Calculated properties

Ag4InAl2 in P3m1 by r²SCAN -> mean Bader basin volume (Ag) 19.7 Å³, mean Bader basin volume (In) 19.8 Å³, mean Bader basin volume (Al) 12.7 Å³
LaRhBr in R$\bar{3}$m, #166 by r2SCAN+rVV10 -> states at the Fermi level per eV per atom of its element (La 5d) 0.007, states at the Fermi level per eV per atom of its element (La 4f) 0.003, states at the Fermi level per eV per atom of its element (Rh 4d) 0.093, states at the Fermi level per eV per atom of its element (Br 4p) 0.001